Calculated properties

1. KMo$_{2}$O$_{2}$Cl$_{7}$ (space group C2/c), Se$_{Cl}$ (site 4 of 4), on 1 of 14 sublattice sites: DFT-HSE06 lattice constant a 11.29 Å, lattice constant b 11.94 Å, lattice constant c 10.85 Å, mean distance from the doped site to its nearest neighbour 2.235 Å, change in volume per atom 1.561 %
2. Zr$_{3}$PtPd$_{2}$Al$_{3}$ (space group P$\bar{6}$2m): DFT-r2SCAN lattice constant a 6.865 Å, lattice constant c 3.912 Å, density 7.931 g/cm³, mean distance to the nearest neighbour 2.679 Å, shortest distance between two atoms 2.590 Å
3. ordered Ga$_{0.4}$Al$_{0.6}$N (space group R3m), Ge$_{Al}$ (site 1 of 3), on 1 of 21 sublattice sites: DFT-r2SCAN lattice constant a 3.131 Å, lattice constant c 38.32 Å, mean distance from the doped site to its 4 nearest neighbours 1.888 Å, change in volume per atom 0.344 %
4. 4Hb-TaS2 (space group P63/mmc), Se substituting for S (site 1 of 2), 1 in 24: r2SCAN+D3(BJ) lattice constant a 3.345 Å, mean distance from the doped site to its 3 nearest neighbours 2.582 Å, change in volume per atom 0.470 %
5. Hf$_{5}$Ti$_{2}$C$_{7}$ (space group P$\bar{1}$), O$_{C}$ (site 2 of 4), on 1 of 14 sublattice sites: DFT-r2SCAN lattice constant a 3.225 Å, lattice constant b 7.208 Å, lattice constant c 7.880 Å, mean distance from the doped site to its 6 nearest neighbours 2.347 Å, change in volume per atom -0.283 %
6. HfWZn$_{4}$ (space group F$\bar{4}$3m): DFT-r2SCAN lattice constant a 7.065 Å
7. CaIn$_{2}$Bi (space group P4/mmm): DFT-r2SCAN lattice constant a 4.666 Å, lattice constant c 5.136 Å
8. Sr3Fe3Si2NbO14 (space group P321), In substituting for Si, 1 in 6: DFT-r2SCAN (remark: not the ground state) lattice constant a 8.290 Å, lattice constant c 5.173 Å, mean distance from the doped site to its 4 nearest neighbours 2.044 Å, change in volume per atom -0.022 %
9. Ca4RhPd3 (space group P4/mmm): DFT-r2SCAN lattice constant a 4.904 Å, lattice constant c 6.966 Å
10. Mn$_{2}$CoAl (space group F$\bar{4}$3m), Zn$_{Mn}$ (next to 4 Co and 4 Mn), on 1 of 16 sublattice sites: DFT-r2SCAN lattice constant a 5.893 Å, mean distance from the doped site to its 8 nearest neighbours 2.499 Å, change in volume per atom -0.702 %
11. L12 PdCu$_{3}$, Zr$_{Pd}$, on 1 of 8 sublattice sites: DFT-r2SCAN lattice constant a 3.696 Å, mean distance from the doped site to its 12 nearest neighbours 2.661 Å, change in volume per atom 1.939 %
12. Y$_{3}$Rh$_{2}$Ag (space group P4/mmm): DFT-r2SCAN lattice constant a 3.448 Å, lattice constant c 10.72 Å, density 7.560 g/cm³, mean distance to the nearest neighbour 2.986 Å, shortest distance between two atoms 2.948 Å
13. HfTiAsP (space group P$\bar{6}$m2): DFT-r2SCAN lattice constant a 3.639 Å, lattice constant c 12.19 Å
14. Y$_{3}$Zn$_{2}$Ga (space group P4/mmm): DFT-r2SCAN lattice constant a 3.561 Å, lattice constant c 10.74 Å, density 5.698 g/cm³, mean distance to the nearest neighbour 3.082 Å, shortest distance between two atoms 3.067 Å
15. TiMnTe$_{4}$ (space group P$\bar{3}$m1): r2SCAN+rVV10 lattice constant a 3.830 Å, lattice constant c 12.80 Å
16. LiNbO3-type ZnTiO$_{3}$ (space group R3c), Cd$_{Zn}$, on 1 of 8 sublattice sites: DFT-r2SCAN lattice constant a 5.120 Å, lattice constant c 13.76 Å, mean distance from the doped site to its 6 nearest neighbours 2.286 Å, change in volume per atom 1.521 %
17. YbHg$_{3}$ (space group P6$_{3}$/mmc): DFT-r2SCAN lattice constant a 6.602 Å, lattice constant c 5.015 Å, density 13.59 g/cm³, mean distance to the nearest neighbour 3.146 Å, shortest distance between two atoms 3.143 Å [measured: a = 6.596, c = 5.021 Å (Ni3Sn type)]
18. Al24GeP15As4Sb4 (space group Cm): DFT-r2SCAN lattice constant a 13.87 Å, lattice constant b 15.80 Å, lattice constant c 11.95 Å
19. AuGa$_{2}$Se$_{4}$ (space group P$\bar{4}$2m), Si$_{Ga}$, on 1 of 8 sublattice sites: DFT-r2SCAN lattice constant a 5.336 Å, lattice constant c 6.145 Å, mean distance from the doped site to its 4 nearest neighbours 2.302 Å, change in volume per atom -0.200 %
20. BaW$_{2}$O$_{6}$ (space group C2/m), K$_{Ba}$, on 1 of 4 sublattice sites: DFT-r2SCAN lattice constant a 5.097 Å, lattice constant b 8.928 Å, lattice constant c 5.987 Å, mean distance from the doped site to its 6 nearest neighbours 2.674 Å, change in volume per atom -0.340 %
21. Mg$_{3}$IrGa$_{3}$Ge$_{2}$ (space group P31m), Al$_{Ge}$, on 1 of 6 sublattice sites: DFT-r2SCAN lattice constant a 6.872 Å, lattice constant c 3.869 Å, mean distance from the doped site to its 9 nearest neighbours 2.832 Å, change in volume per atom 0.698 %
22. TiCo4Au (space group F-43m), V substituting for Ti, 1 in 4: DFT-r2SCAN (remark: doubtful) lattice constant a 6.723 Å, mean distance from the doped site to its 16 nearest neighbours 2.812 Å, change in volume per atom -0.220 %
23. CdIn2O4 (space group I41/amd), Cr substituting for Cd, 1 in 4: DFT-r2SCAN (remark: doubtful: the run may have ended in a false, metastable or unconverged electronic or spin state) lattice constant a 6.525 Å, lattice constant c 9.011 Å, mean distance from the doped site to its 4 nearest neighbours 2.058 Å, change in volume per atom -1.477 %
24. VRh6Al (space group P4/mmm), Cu substituting for Rh (site 2 of 2), 1 in 24: DFT-r2SCAN lattice constant a 5.341 Å, lattice constant c 3.781 Å, mean distance from the doped site to its 12 nearest neighbours 2.666 Å, change in volume per atom -0.399 %
25. Ag$_{3}$Cd$_{2}$BiO$_{6}$ (space group C2/m): DFT-r2SCAN lattice constant a 5.834 Å, lattice constant b 10.14 Å, lattice constant c 6.687 Å, density 7.523 g/cm³, mean distance to the nearest neighbour 2.116 Å, β of the conventional cell 107.8 °
26. VPd5 (space group Cmmm): DFT-r2SCAN lattice constant a 3.887 Å, lattice constant b 11.65 Å, lattice constant c 3.899 Å, density 10.97 g/cm³, mean distance to the nearest neighbour 2.710 Å, mean distance from V to its 12 nearest neighbours 2.728 Å
27. Ra2LaOsO6 (space group Fm-3m): DFT-r2SCAN (remark: not the ground state) lattice constant a 8.675 Å
28. PtAgF$_{4}$ (space group Fmmm): DFT-PBEsol lattice constant a 8.001 Å, lattice constant b 8.005 Å, lattice constant c 10.54 Å
29. FeAlF$_{6}$ (space group P$\bar{3}$1c): DFT-HSE06 lattice constant a 4.862 Å, lattice constant c 8.856 Å
30. SrCo2PAs (space group I4mm), Ir substituting for Co, 1 in 10: DFT-PBEsol lattice constant a 3.804 Å, lattice constant c 11.65 Å, mean distance from the doped site to its 4 nearest neighbours 2.356 Å, change in volume per atom 1.442 %
31. VCrIrSi (space group F$\bar{4}$3m): DFT-PBEsol lattice constant a 5.827 Å, density 10.85 g/cm³, mean distance to the nearest neighbour 2.523 Å, shortest distance between two atoms 2.523 Å
32. A15 Cr$_{3}$Ir, Ru$_{Cr}$, on 1 of 24 sublattice sites: DFT-r2SCAN lattice constant a 4.622 Å, mean distance from the doped site to its 14 nearest neighbours 2.695 Å, change in volume per atom 0.707 %